The (112̄0) surface of molybdenum manganese gallium carbide (Mo₃MnGa₂C₂) (No. 156) (7.5 Å slab) was studied in SOGGA (remark: doubtful), where its electron work function equals 4.1 eV. Within r2SCAN, the (112̄0) surface of chromium boride (CrB₂) (No. 166) (5.8 Å slab) (remark: doubtful) is found to have an electron work function of 5.2 eV. In experiments on CrB2 (P6/mmm), the work function is 3.18 eV. A freestanding sheet of tantalum niobium molybdenum sulfide (Ta₂NbMo₂S₁₀) (No. 8) (1 ML) was studied in BEEF-vdW, where its electron work function equals 6.2 eV. Within HSE12s, the (100) surface of calcium nickel silicide (CaNiSi₃) (No. 107) (6.1 Å slab) is found to have an electron work function of 4.1 eV. Within r2SCAN, the (101̄0) surface of lanthanum zinc germanide (La₂Zn₆Ge₃) (No. 189) (13.2 Å slab) is found to have an electron work function of 3.2 eV. Within vdW-DF3-opt1, the (100) surface of lanthanum copper oxide (La₂Cu₂O₅) (No. 55) (10.8 Å slab) is found to have an electron work function of 3.7 eV. The (010) surface of Rh₃CuZn₂ intermetallic (No. 65) (6.3 Å slab) was studied in HSE06, where its electron work function equals 4.9 eV. Within LDA, the (100) surface of titanium nickel germanide (TiNiGe₂) (No. 129) (3.7 Å slab) is found to have an electron work function of 4.8 eV. The (001) surface of Au₂SnBi intermetallic (No. 59) (7.8 Å slab) was studied in PBEsol, where its electron work function equals 4.3 eV. The (110) surface of Pd₂Au₂Cu intermetallic (No. 12) (10.6 Å slab) was studied in optB88-vdW, where its electron work function equals 5.2 eV. A freestanding sheet of manganese iron sulfide (MnFeS₂) (No. 115) (1 ML) was studied in HSEsol (remark: doubtful), where its electron work function equals 5.6 eV. The (112̄0) surface of BaGeAs (No. 187) (4.6 Å slab) was studied in PBEsol, where its electron work function equals 3.2 eV.